r2SCAN+rVV10 gives beta-AgI in P63mc a Ps of 21.8 μC/cm², an upper-bound estimate of the polarization reversal barrier Eb of 33.6 meV atom⁻¹, an upper limit on the depth of the polar energy well of -9.2 meV atom⁻¹, an upper limit of the intrinsic coercive field of 15.3 MV/cm and an energy difference ΔE (non-polar reference minus polar structure) of 33.6 meV atom⁻¹.

DFT (r2SCAN) predicts that orthorhombic HfMgSr₂S₅ in Cmc2₁ has a Ps of 34.5 μC/cm², an upper-bound estimate of the polarization reversal barrier Eb of 36.2 meV atom⁻¹, an upper limit on the depth of the polar energy well of 33.2 meV atom⁻¹, an upper limit of the intrinsic coercive field of 34.7 MV/cm and an energy difference ΔE (non-polar reference minus polar structure) of 33.2 meV atom⁻¹.

r2SCAN+rVV10 gives rhombohedral Sn₃Sr₁₄As₁₂ in R3 a Ps of 19.4 μC/cm², an upper-bound estimate of the polarization reversal barrier Eb of 73.3 meV atom⁻¹, an upper limit on the depth of the polar energy well of 73.3 meV atom⁻¹, an upper limit of the intrinsic coercive field of 34.0 MV/cm and an energy difference ΔE (non-polar reference minus polar structure) of 73.3 meV atom⁻¹.

DFT (r2SCAN) predicts that trigonal K₃Nb₃O₁₂B₂ in P31m has a Ps of 23.8 μC/cm², an upper-bound estimate of the polarization reversal barrier Eb of 1.8 meV atom⁻¹, an upper limit on the depth of the polar energy well of 1.8 meV atom⁻¹, an upper limit of the intrinsic coercive field of 1.4 MV/cm and an energy difference ΔE (non-polar reference minus polar structure) of 1.8 meV atom⁻¹.

r2SCAN+U predicts that orthorhombic CdV₂O₁₀P₂ in Fdd2 has a Ps of 18.3 μC/cm² and an upper-bound estimate of the polarization reversal barrier Eb of 12.8 meV atom⁻¹.

r2SCAN+rVV10 gives monoclinic O₂SnF₅ in C2 a Ps of 17.5 μC/cm², an upper-bound estimate of the polarization reversal barrier Eb of 9.3 meV atom⁻¹, an upper limit on the depth of the polar energy well of 9.3 meV atom⁻¹, an upper limit of the intrinsic coercive field of 10.5 MV/cm and an energy difference ΔE (non-polar reference minus polar structure) of 9.3 meV atom⁻¹.

r2SCAN+U predicts that rhombohedral SnMnY₂O₆ in R3 has a Ps of 76.4 μC/cm², an upper-bound estimate of the polarization reversal barrier Eb of 84.6 meV atom⁻¹, an upper limit on the depth of the polar energy well of 45.7 meV atom⁻¹, an upper limit of the intrinsic coercive field of 45.0 MV/cm and an energy difference ΔE (non-polar reference minus polar structure) of 45.7 meV atom⁻¹.

r2SCAN+U gives rhombohedral WCoCa₂O₆ in R3 a Ps of 28.4 μC/cm² and an upper-bound estimate of the polarization reversal barrier Eb of 1.0 meV atom⁻¹.